DFT results

Al₂Ga₃N₃As₂ (C2) | HSE06 | mixing energy relative to Ga₅N₃As₂ and Al₅N₃As₂ in the C2 structure: 19.58 meV atom⁻¹